Computed values

| Formula | Method | d_max(Si-Cl) within the adsorbate [Å] |
|---|---|---|
| SiCl2OCH3 adsorbate on the Si termination of HfSi(210) (axis convention b < c < a) | rev-vdW-DF2 | 2.33 |